crystal & space group & case & functional & density of states within about 0.2 eV of the Fermi level [states/eV per atom] \\
\hline
C1 Ge1 Si2 & No. 160 & +1.5% biaxial strain parallel to (0001) & RPBE & 0.062 \\